Simulation summary

SCAN run on ordered In₀.₅Ga₀.₅F₃ (R3̄) (remark: doubtful: it includes the strain energy of another functional's geometry) finished: ΔEf = -2.81 eV atom⁻¹
GGA-PBEsol run on Ba₃AlO₄F (I4/mcm) finished: harmonic mean of the directional hole effective masses = 1.866 m_0, polycrystalline shear modulus in the Voigt-Reuss-Hill approximation = 41.40 GPa, E_VRH = 107.3 GPa, C11 = 121.1 GPa, C12 = 70.47 GPa
DFT-LDA run on indium aluminum phosphide (InAl₂P₃) (Immm) finished: average volume per atom = 17.2 Å^3/atom
GGA-PBEsol run on Ti₂TaBi intermetallic (P4/mmm) finished: ΔEf = -0.14 eV atom⁻¹
r2SCAN meta-GGA run on radium scandium bismuth oxide (Ra₂ScBiO₆) (Fm3̄m) finished: bulk elastic modulus = 133 GPa
GGA-PBEsol run on Pb₃STe₂ (P3̄m1) finished: average volume per atom = 30.6 Å^3/atom
HSE06 hybrid DFT run on TiMoCu (P4/nmm) finished: bulk elastic modulus = 181 GPa
GGA-PBEsol run on AgCu₂Sn intermetallic (Amm2) finished: elastic Debye temperature θD = 263.0 K